Simulation summary

compound  symmetry  system  theory  remark  result
MgVO3  Cmcm  temperature: 300, mass of: V, mass: 200.0  Boltzmann equation in r²SCAN, with V's mass set to 200  without scattering by spins  directionally averaged κL at room temperature from the r2SCAN phonon BTE with one element's mass altered 11.29 W/m·K; lattice thermal conductivity along the most conductive direction at room temperature (BTE, r2SCAN, atomic mass of one element changed) 13.01 W/m·K; lattice thermal conductivity along the least conductive direction at room temperature (BTE, r2SCAN, one element's atomic mass modified) 9.52 W/m·K; ratio of maximum to minimum directional lattice thermal conductivity at room temperature from the Boltzmann transport equation with r2SCAN and an altered atomic mass for one element 1.37; isotopically pure average lattice thermal conductivity at room temperature (r2SCAN, BTE, one element's mass changed) 11.33 W/m·K; lattice thermal conductivity along the a axis at room temperature from the Boltzmann transport equation in r2SCAN with the atomic mass of one element changed 13.01 W/m·K
PbSb2Te4  R-3m, No. 166  temperature: 300, mass of: Sb, mass: 209.0  Boltzmann equation in r²SCAN+rVV10, with Sb's mass set to 209  -  directionally averaged κL at room temperature from the r2SCAN phonon BTE with one element's mass altered 0.96 W/m·K; lattice thermal conductivity along the most conductive direction at room temperature (BTE, r2SCAN, atomic mass of one element changed) 1.18 W/m·K; isotopically pure average lattice thermal conductivity at room temperature (r2SCAN, BTE, one element's mass changed) 0.96 W/m·K; mean relative phonon linewidth at room temperature (BTE, r2SCAN, one element's mass changed) 4.30 %; share of κ_lat due to interband phonon tunnelling at room temperature (r2SCAN, Boltzmann equation, mass substitution on one element) 20.00 %; relative weight of four-phonon processes in the scattering of heat-conducting phonons at room temperature after changing the mass of one atomic species (r2SCAN Boltzmann transport) 9.0 %
pyrochlore Mn2Y2O7  -  temperature: 300, grain: 20, mass of: Y, mass: 20.0  Boltzmann equation in r²SCAN, with Y's mass set to 20  without scattering by spins  directionally averaged κL at room temperature from the r2SCAN phonon BTE with one element's mass altered 8.49 W/m·K; lattice thermal conductivity along the most conductive direction at room temperature (BTE, r2SCAN, atomic mass of one element changed) 8.49 W/m·K; lattice thermal conductivity along the least conductive direction at room temperature (BTE, r2SCAN, one element's atomic mass modified) 8.49 W/m·K; ratio of maximum to minimum directional lattice thermal conductivity at room temperature from the Boltzmann transport equation with r2SCAN and an altered atomic mass for one element 1.00; isotopically pure average lattice thermal conductivity at room temperature (r2SCAN, BTE, one element's mass changed) 8.50 W/m·K; lattice thermal conductivity along the a axis at room temperature from the Boltzmann transport equation in r2SCAN with the atomic mass of one element changed 8.49 W/m·K
Ag2ZnGeTeS3  Cm  temperature: 300, mass of: Ag, mass: 63.5  Boltzmann equation in r²SCAN, with Ag's mass set to 63.5  -  directionally averaged κL at room temperature from the r2SCAN phonon BTE with one element's mass altered 1.18 W/m·K; lattice thermal conductivity along the most conductive direction at room temperature (BTE, r2SCAN, atomic mass of one element changed) 1.41 W/m·K; lattice thermal conductivity along the least conductive direction at room temperature (BTE, r2SCAN, one element's atomic mass modified) 0.90 W/m·K; ratio of maximum to minimum directional lattice thermal conductivity at room temperature from the Boltzmann transport equation with r2SCAN and an altered atomic mass for one element 1.56; isotopically pure average lattice thermal conductivity at room temperature (r2SCAN, BTE, one element's mass changed) 1.18 W/m·K; mean relative phonon linewidth at room temperature (BTE, r2SCAN, one element's mass changed) 5.32 %
ordered Hg0.2Cd0.8S  R3m, No. 160  temperature: 300, mass of: Hg, mass: 65.4  Boltzmann equation in r²SCAN, with Hg's mass set to 65.4  -  directionally averaged κL at room temperature from the r2SCAN phonon BTE with one element's mass altered 4.14 W/m·K; lattice thermal conductivity along the most conductive direction at room temperature (BTE, r2SCAN, atomic mass of one element changed) 4.45 W/m·K; lattice thermal conductivity along the least conductive direction at room temperature (BTE, r2SCAN, one element's atomic mass modified) 3.51 W/m·K; ratio of maximum to minimum directional lattice thermal conductivity at room temperature from the Boltzmann transport equation with r2SCAN and an altered atomic mass for one element 1.27; isotopically pure average lattice thermal conductivity at room temperature (r2SCAN, BTE, one element's mass changed) 4.22 W/m·K; mean relative phonon linewidth at room temperature (BTE, r2SCAN, one element's mass changed) 2.43 %
Mg2HgCdSe4  I-42m  temperature: 300, mass of: Hg, mass: 65.4  Boltzmann equation in r²SCAN+rVV10, with Hg's mass set to 65.4  -  directionally averaged κL at room temperature from the r2SCAN phonon BTE with one element's mass altered 3.18 W/m·K; lattice thermal conductivity along the most conductive direction at room temperature (BTE, r2SCAN, atomic mass of one element changed) 3.52 W/m·K; lattice thermal conductivity along the least conductive direction at room temperature (BTE, r2SCAN, one element's atomic mass modified) 2.50 W/m·K; ratio of maximum to minimum directional lattice thermal conductivity at room temperature from the Boltzmann transport equation with r2SCAN and an altered atomic mass for one element 1.40; isotopically pure average lattice thermal conductivity at room temperature (r2SCAN, BTE, one element's mass changed) 3.23 W/m·K; mean relative phonon linewidth at room temperature (BTE, r2SCAN, one element's mass changed) 2.13 %
AlZnAsTe  R3m, No. 160  temperature: 300, mass of: As, mass: 121.8  Boltzmann equation in r²SCAN+rVV10, with As's mass set to 121.8  -  directionally averaged κL at room temperature from the r2SCAN phonon BTE with one element's mass altered 23.24 W/m·K; lattice thermal conductivity along the most conductive direction at room temperature (BTE, r2SCAN, atomic mass of one element changed) 25.06 W/m·K; lattice thermal conductivity along the least conductive direction at room temperature (BTE, r2SCAN, one element's atomic mass modified) 19.59 W/m·K; ratio of maximum to minimum directional lattice thermal conductivity at room temperature from the Boltzmann transport equation with r2SCAN and an altered atomic mass for one element 1.28; isotopically pure average lattice thermal conductivity at room temperature (r2SCAN, BTE, one element's mass changed) 24.12 W/m·K; mean relative phonon linewidth at room temperature (BTE, r2SCAN, one element's mass changed) 0.53 %
In2SiO5  Pnnm, No. 58  temperature: 300, mass of: In, mass: 27.0  Boltzmann equation in r²SCAN, with In's mass set to 27  -  directionally averaged κL at room temperature from the r2SCAN phonon BTE with one element's mass altered 8.18 W/m·K; lattice thermal conductivity along the most conductive direction at room temperature (BTE, r2SCAN, atomic mass of one element changed) 9.81 W/m·K; lattice thermal conductivity along the least conductive direction at room temperature (BTE, r2SCAN, one element's atomic mass modified) 5.82 W/m·K; ratio of maximum to minimum directional lattice thermal conductivity at room temperature from the Boltzmann transport equation with r2SCAN and an altered atomic mass for one element 1.69; isotopically pure average lattice thermal conductivity at room temperature (r2SCAN, BTE, one element's mass changed) 8.21 W/m·K; mean relative phonon linewidth at room temperature (BTE, r2SCAN, one element's mass changed) 1.49 %
CuGaGeTe4  I-4  temperature: 300, mass of: Te, mass: 32.1  Boltzmann equation in r²SCAN+rVV10, with Te's mass set to 32.1  -  directionally averaged κL at room temperature from the r2SCAN phonon BTE with one element's mass altered 6.81 W/m·K; lattice thermal conductivity along the most conductive direction at room temperature (BTE, r2SCAN, atomic mass of one element changed) 6.91 W/m·K; lattice thermal conductivity along the least conductive direction at room temperature (BTE, r2SCAN, one element's atomic mass modified) 6.62 W/m·K; ratio of maximum to minimum directional lattice thermal conductivity at room temperature from the Boltzmann transport equation with r2SCAN and an altered atomic mass for one element 1.04; isotopically pure average lattice thermal conductivity at room temperature (r2SCAN, BTE, one element's mass changed) 7.03 W/m·K; mean relative phonon linewidth at room temperature (BTE, r2SCAN, one element's mass changed) 1.02 %
GaCd2AgSe2S2  Cm, No. 8  temperature: 300, mass of: Ag, mass: 63.5  Boltzmann equation in r²SCAN+rVV10, with Ag's mass set to 63.5  -  directionally averaged κL at room temperature from the r2SCAN phonon BTE with one element's mass altered 1.14 W/m·K; lattice thermal conductivity along the most conductive direction at room temperature (BTE, r2SCAN, atomic mass of one element changed) 1.38 W/m·K; lattice thermal conductivity along the least conductive direction at room temperature (BTE, r2SCAN, one element's atomic mass modified) 0.89 W/m·K; ratio of maximum to minimum directional lattice thermal conductivity at room temperature from the Boltzmann transport equation with r2SCAN and an altered atomic mass for one element 1.54; isotopically pure average lattice thermal conductivity at room temperature (r2SCAN, BTE, one element's mass changed) 1.14 W/m·K; mean relative phonon linewidth at room temperature (BTE, r2SCAN, one element's mass changed) 4.60 %
ZnBeGe2As4  I-42m, No. 121  temperature: 300, mass of: As, mass: 45.8  Boltzmann equation in r²SCAN+rVV10, with As's mass set to 45.8  without scattering by electrons  directionally averaged κL at room temperature from the r2SCAN phonon BTE with one element's mass altered 30.41 W/m·K; lattice thermal conductivity along the most conductive direction at room temperature (BTE, r2SCAN, atomic mass of one element changed) 32.76 W/m·K; lattice thermal conductivity along the least conductive direction at room temperature (BTE, r2SCAN, one element's atomic mass modified) 25.70 W/m·K; ratio of maximum to minimum directional lattice thermal conductivity at room temperature from the Boltzmann transport equation with r2SCAN and an altered atomic mass for one element 1.27; isotopically pure average lattice thermal conductivity at room temperature (r2SCAN, BTE, one element's mass changed) 33.46 W/m·K; lattice thermal conductivity along the a axis at room temperature from the Boltzmann transport equation in r2SCAN with the atomic mass of one element changed 32.76 W/m·K
TiGeO4  P-421m, No. 113  temperature: 300, mass of: Ge, mass: 47.9  Boltzmann equation in r²SCAN, with Ge's mass set to 47.9  -  directionally averaged κL at room temperature from the r2SCAN phonon BTE with one element's mass altered 8.78 W/m·K; lattice thermal conductivity along the most conductive direction at room temperature (BTE, r2SCAN, atomic mass of one element changed) 8.82 W/m·K; lattice thermal conductivity along the least conductive direction at room temperature (BTE, r2SCAN, one element's atomic mass modified) 8.72 W/m·K; ratio of maximum to minimum directional lattice thermal conductivity at room temperature from the Boltzmann transport equation with r2SCAN and an altered atomic mass for one element 1.01; isotopically pure average lattice thermal conductivity at room temperature (r2SCAN, BTE, one element's mass changed) 8.86 W/m·K; mean relative phonon linewidth at room temperature (BTE, r2SCAN, one element's mass changed) 3.39 %